When Bi at a substitutional site (BiSi) in c-silicon (charge +1) is calculated with DFT (PBEsol) (remark: from a small supercell, whose images affect the defect strongly), the onsite force constant Φ_ii of the bismuth atom along any direction is 11.4 eV/Å².